When hexagonal molybdenum phosphide (+1.5% biaxial strain in the (0001) plane) is calculated with r2SCAN, the density of states within about 0.2 eV of the Fermi level is 0.418 states/eV per atom, the mean Fermi velocity is 5.857 10⁵ m/s, the Drude plasma energy (mean over directions) is 5.327 eV, the Drude plasma energy (in the basal plane) is 5.077 eV, the Drude plasma energy (along c) is 5.793 eV and the resistivity times mean free path, ρλ (mean over directions) is 11.49 10⁻¹⁶ Ω m².

We ran HSE06 on AuLa2Zn3 [Pmm2] and found that its density of states within about 0.4 eV of the Fermi level is 0.677 states/eV per atom.

When Mg5SSe4 [I4/mmm] (+0.75% biaxial strain in the (001) plane) is calculated with BEEF-vdW, the theoretical band gap is 1.98 eV.

We ran HSE12 on RhRu [Pm-3m] (on the lattice of RhAl) and found that its theoretical band gap is 0.00 eV.

We ran PBEsol on Sc7Ti [P-6m2] and found that its density of states within about 0.4 eV of the Fermi level is 1.646 states/eV per atom, its shear modulus (Hill average) is 36.02 GPa, its Young's modulus (Hill average) is 90.63 GPa, its highest zone-centre vibration of the computed cell is 242.5 cm⁻¹, its energy of mixing from Ti and Sc in the P63/mmc structure is 42.40 meV/atom and its Poisson's ratio (Hill average) is 0.258.

When CaCu4Pd [F-43m] (on the lattice of CaPdAg4) is calculated with PET-OMAD-S (machine-learned potential) (remark: without LO-TO splitting), the highest zone-center phonon frequency is 148 cm⁻¹.

We ran HSEsol on Al2In4NSb5 [Pm] and found that its theoretical band gap is 0.00 eV.

When AlIr2Zn [P4/mmm] is calculated with HSE06, the formation energy is -0.78 eV per atom.

We ran PET-MAD-S 1.6 (machine-learned potential) on Ag2Bi2S3Se [C2] and found that its volume is 23.4 Å³ per atom.

When Au2AgZn [P4/mmm] (at 9 GPa) is calculated with HISS, the lowest optical phonon at the zone centre (negative if imaginary) is 79.47 cm⁻¹.

When Nb4Rh4SbSn3 [P-43m] is calculated with optB88-vdW, the density of states within about 0.4 eV of the Fermi level is 0.937 states/eV per atom.

When Co2MnNi2 [C2/m] is calculated with HSE06 (remark: doubtful), the volume is 12.3 Å³ per atom.

We ran PBEsol on GeSc3Se2 [Immm] and found that its lowest optical phonon at the zone centre (negative if imaginary) is 103.0 cm⁻¹.

We ran r2SCAN+rVV10 on Cu2CrS4 [I-42m] and found that its volume is 19.3 Å³ per atom.

When Al2HfNi4Zr [P-6m2] is calculated with HSE06, the bulk modulus is 163 GPa.

We ran HSEsol on AlTiZn [P-6m2] and found that its lowest optical phonon at the zone centre (negative if imaginary) is 105.4 cm⁻¹.

When wurtzite ZnTe [P63mc] (+3% uniaxial strain along [0001]) is calculated with r2SCAN, the mean transverse strain is -0.578 %.

We ran r2SCAN on Bi3O8Sb [P-1] and found that its mean distance from Sb to its 4 nearest neighbours is 1.989 Å.

When HfMgPtZn [F-43m] is calculated with PBEsol+SOC (remark: without LO-TO splitting), the highest zone-center phonon frequency is 273 cm⁻¹.

When CFO3RbSr [P-6m2] is calculated with r2SCAN+D3(BJ), the formation energy is -2.65 eV per atom.

We ran HSEsol on Ti2C [Pbcn] (remark: doubtful: it includes the strain energy of another functional's geometry) and found that its energy relative to the Fd-3m structure is 71.78 meV/atom.

We ran HSE06 on Ag3F7Ti [R3m] (+1% uniaxial strain along [11-20]) and found that its theoretical band gap is 3.37 eV.

When TiAu5 [Cmmm] (at 10 GPa) is calculated with HSEsol, the theoretical band gap is 0.00 eV.

When CuMg3Ni2 [P-3m1] is calculated with PBEsol, the volume is 14.1 Å³ per atom.

We ran G0W0+BSE on MgCN2 (magnesium cyanamide) [R-3m] and found that its binding energy of the lowest direct exciton is 1.478 eV and its refractive index at 589 nm with excitons is 1.831.

When AlCY [Cmcm] is calculated with PBEsol, the longitudinal speed of sound in a polycrystal is 6.861 km/s, the transverse speed of sound in a polycrystal is 4.144 km/s and the elastic Debye temperature is 541.8 K.

We ran r2SCAN+D3(BJ) on Ga3InSTe3 [P3m1] and found that its hole mass (harmonic mean over directions) is 0.261 m_e.

We ran HSE06 on GaNb2PbSb2 [P-4m2] (remark: without LO-TO splitting) and found that its highest zone-center phonon frequency is 228 cm⁻¹.

We ran LDA on B2Ir2LaN [I4/mmm] (+0.8% uniaxial strain along [001]) and found that its volume is 12.5 Å³ per atom.

We ran PBEsol on YBiO2S [P3m1] and found that its mean electron effective mass is 0.55 electron masses.

When Bi2STeCl2 [P3m1] (+2% uniaxial strain along [0001]) is calculated with HSE06+D3, the volume is 31.7 Å³ per atom.

When GeK4P4Si [I222] is calculated with PBEsol, the static dielectric constant is 10.8.